DFT results

## ordered Ba0.5Sr0.5Se2Te (P21), (2+2) SL
MACE-MPA-0 (machine-learned potential) results
isotropic shear modulus μ (Hill approximation): 12.45 GPa
Young's modulus E in the Hill approximation: 32.68 GPa
ν (Hill average): 0.312
longitudinal sound speed in the polycrystalline material: 2.886 km/s
polycrystalline shear wave velocity: 1.508 km/s
θD from elastic constants: 161.3 K

## Co3 Ni3 Pt2 (Pmmn), (2+2) SL
PBEsol results
average distance from Ni to its 12 nearest neighbors: 2.551 Å

## Na1 S2 Tm1 (R-3m)
PBEsol results
formation enthalpy: -1.69 eV per atom

## MoCr5AlGa (P-4m2), 2 + 2 superlattice
TM results
V/N: 12.3 Å³/atom